Simulation summary

HSE06-D3(BJ)//r2SCAN+rVV10 run on methylated amorphous SiO2 as a model for SiOCH, with 2.8 Si–CH3 nm⁻² and 1.4 OH nm⁻², reaction O-H* + RuCpEt(CO)2 → O-Ru(C5H5)(CO)2* + C2H6 (RuCpEt(CO)2 = dicarbonyl(cyclopentadienyl)(ethyl)ruthenium), 1.45 nm² supercell (remark: r2SCAN+rVV10 missed its lab check on barriers; a lower path may exist; one patch of a glass that a learned potential made; the slab may have a lower form) finished: Ea from the adsorbed state = 1.65 eV, ETS − E(separated reactants) = 0.80 eV
RPBE//r2SCAN+rVV10 run on Si(100)-(2×1), with one F on each dimer atom, etch step F2(g) → F (on a further Si) + F (on a further Si and a further Si), with the surface's Si-Si parted (the first reaction of F2 near the Si-Si back bond of (*Si)SiF3; once the site has reacted with 2 F2), 1.18 nm² cell (remark: r2SCAN+rVV10 missed its lab check on barriers; a lower path may exist; another bond may react more easily; the saddle may be that of another motion) finished: intrinsic activation energy (relative to the adsorbed reactant) = 0.30 eV, transition-state energy vs. reactants at infinite separation = 0.42 eV, reverse barrier = 5.17 eV, highest overall barrier between any state and a later state on the energy profile = 0.42 eV